SnSi3Ge4 (Pm) was studied in DFT (PBE), where its lattice parameter along the a axis equals 7.046 angstrom, its unit cell dimension b equals 4.069 angstrom and its c-axis lattice parameter equals 7.073 angstrom.

A substitutional I impurity at the Te site (3-fold site) in trigonal Ni5Te8 (P-3m1) (6.25% I) was studied in DFT (PBE), where its lattice parameter along the a axis equals 7.852 angstrom, its c-axis lattice parameter equals 5.403 angstrom, its ⟨dNN⟩ (dopant site, 3-fold coordination) equals 2.713 angstrom and its change in cell volume per atom equals 1.319 %.

A substitutional Pt impurity at the Co site in cubic Fe7Co (Im-3m) (1 in 4) was studied in DFT-LDA, where its lattice parameter along the a axis equals 5.547 angstrom, its ⟨dNN⟩ (dopant site, 8-fold coordination) equals 2.480 angstrom and its change in cell volume per atom equals 1.873 %.

Within DFT (PBE), a substitutional Te impurity at the S site (site 1 of 4) in 8H-ZnS (P6_3mc) (1 in 24) is found to have a lattice parameter along the a axis of 3.871 angstrom, a c-axis lattice parameter of 25.31 angstrom, a ⟨dNN⟩ (dopant site, 4-fold coordination) of 2.585 angstrom and a change in cell volume per atom of 1.715 %.

A substitutional Cd impurity at the Ga site (next to 1 Ga and 3 Se) in rhombohedral Ga2TeSe (R3m) (1 in 14) was studied in PBE+D3(BJ), where its lattice parameter along the a axis equals 3.967 angstrom, its c-axis lattice parameter equals 23.94 angstrom, its ⟨dNN⟩ (dopant site, 4-fold coordination) equals 2.653 angstrom and its change in cell volume per atom equals -0.323 %.

A substitutional Ta impurity at the Nb site in trigonal NbWSe3Te (P3m1) (1 in 4) was studied in r²SCAN+D3(BJ), where its lattice parameter along the a axis equals 3.440 angstrom, its c-axis lattice parameter equals 13.13 angstrom and its change in cell volume per atom equals 0.207 %.

MgSiO3 (C2/m) was studied in DFT (PBEsol), where its lattice parameter along the a axis equals 12.53 angstrom, its unit cell dimension b equals 2.902 angstrom, its c-axis lattice parameter equals 5.607 angstrom, its density ρ equals 3.325 g cm⁻³, its mean distance to the closest neighbouring atom equals 1.704 angstrom and its angle between the a and c axes of the conventional cell equals 100.3 °. Measurements on MgSiO3 (enstatite, Pbca) find a density of 3190 kg/m³.

A substitutional P impurity at the Sb site in AlSb (1 in 16) was studied in DFT (PBEsol), where its lattice parameter along the a axis equals 6.111 angstrom, its ⟨dNN⟩ (dopant site, 4-fold coordination) equals 2.426 angstrom and its change in cell volume per atom equals -2.198 %.

Hf substituting for La in LaLiOS (P4/nmm) (25% Hf) was studied in DFT (PBE), where its lattice parameter along the a axis equals 3.954 angstrom, its c-axis lattice parameter equals 8.577 angstrom, its ⟨dNN⟩ (dopant site, 4-fold coordination) equals 2.072 angstrom and its change in cell volume per atom equals -5.505 %.

Within DFT (PBE), monoclinic MgZn2O3 (Cm) is found to have a lattice parameter along the a axis of 11.94 angstrom, a unit cell dimension b of 3.298 angstrom, a c-axis lattice parameter of 7.745 angstrom, a density ρ of 4.561 g cm⁻³, a mean distance to the closest neighbouring atom of 1.994 angstrom and an angle between the a and c axes of the conventional cell of 104.2 °.

Within DFT (PBEsol), Cd substituting for Ga in wurtzite GaP (P63mc) (25% Cd) is found to have a lattice parameter along the a axis of 3.832 angstrom, a c-axis lattice parameter of 6.592 angstrom, a ⟨dNN⟩ (dopant site, 4-fold coordination) of 2.518 angstrom and a change in cell volume per atom of 4.445 %.

A substitutional Bi impurity at the Si site (next to 1 Si and 3 Sn) in trigonal Si3CSn2 (P3m1) (1 in 12) was studied in r2SCAN meta-GGA, where its lattice parameter along the a axis equals 3.832 angstrom, its c-axis lattice parameter equals 9.934 angstrom, its ⟨dNN⟩ (dopant site, 4-fold coordination) equals 2.870 angstrom and its change in cell volume per atom equals 1.230 %.

Within DFT (PBEsol), a substitutional As atom in trigonal Se (1 in 27) is found to have a lattice parameter along the a axis of 4.016 angstrom, a c-axis lattice parameter of 5.124 angstrom, a ⟨dNN⟩ (dopant site, 2-fold coordination) of 2.508 angstrom and a change in cell volume per atom of -1.090 %.

Within rev-vdW-DF2, SnMoSe4 (P-6m2) is found to have a lattice parameter along the a axis of 3.532 angstrom and a c-axis lattice parameter of 12.72 angstrom.

A (001)-oriented slab of NiAs2 (about 9 Å thick) was studied in DFT (PBEsol), where its lattice parameter along the a axis equals 4.734 angstrom, its unit cell dimension b equals 5.760 angstrom, its mean distance to the closest neighbouring atom equals 2.274 angstrom and its vertical height h between the lowest and highest atoms equals 6.896 angstrom.

rhombohedral Ga5AlN6 (R3) was studied in r2SCAN meta-GGA, where its lattice parameter along the a axis equals 5.498 angstrom and its c-axis lattice parameter equals 15.48 angstrom.